The (101) surface of Sc2B3C2 in Cmmm was studied in r2SCAN, where its γ_surf equals 1.6 J/m². Within PBEsol, brownmillerite In2Sr2O5 (011) in Ima2 is found to have a γ_surf of 1.1 J/m². AlCoFe2 (110) in F-43m was studied in r2SCAN, where its γ_surf equals 2.2 J/m². ZnZr2 (213) in I4/mmm was studied in r2SCAN, where its γ_surf equals 1.8 J/m². Al2Cu2NbTa (102) in Amm2 was studied in r2SCAN, where its γ_surf equals 2.4 J/m². Within r2SCAN, the (01-12) surface of corundum-type Ti2O3 in R-3c is found to have a γ_surf of 1.3 J/m². Within r2SCAN, barium cadmium tantalate (01-11) in P-3m1 is found to have a γ_surf of 1.1 J/m². Within r2SCAN+rVV10, FeNb8 (100) in Fmmm is found to have a γ_surf of 2.5 J/m². low-temperature Sn2Ni3 (011) (spin-unpolarized) was studied in r2SCAN, where its γ_surf equals 1.4 J/m². The (131) surface of Ti4CuO2 in Cmcm was studied in r2SCAN, where its γ_surf equals 1.9 J/m². Within r2SCAN+rVV10, Sc2Te (001) in Pnma is found to have a γ_surf of 1.1 J/m². Within r2SCAN+rVV10, olivine-type magnesium thioaluminate (100) is found to have a γ_surf of 0.7 J/m².